Computed values

amorphous InGaZnO4, Ga atom (bonded to 4 O; 3.08 Å from the defect) at interstitial H (charge +1; as a hydroxyl; nearest metals Ga at 2.4 Å, Zn at 2.4 Å, Zn at 2.5 Å, Zn at 2.8 Å and Ga at 2.9 Å) by LAK on r2SCAN geometries (remark: such values missed their lab check; a learned potential made the glass) => ⁷¹Ga NMR quadrupolar coupling parameter C_Q 17.2 MHz
amorphous Ga2O3, Ga atom (bonded to 5 O at 1.86 to 2.02 Å), defect-free, quenched sample 1 by LAK on r2SCAN geometries (remark: such values missed their lab check; a learned potential made the glass) => ⁷¹Ga NMR quadrupolar coupling parameter C_Q -9.0 MHz
amorphous In-Ga-Zn oxide (In:Ga:Zn = 1:3:2), Ga atom (bonded to 4 O; 2.75 Å from the defect) at interstitial H (charge +1; as a hydroxyl; nearest metals Ga at 2.4 Å, Zn at 2.6 Å, In at 2.6 Å, Ga at 2.7 Å and Zn at 2.9 Å) by HSE06 on r2SCAN geometries (remark: such values missed their lab check; a learned potential made the glass) => ⁷¹Ga NMR quadrupolar coupling parameter C_Q 19.5 MHz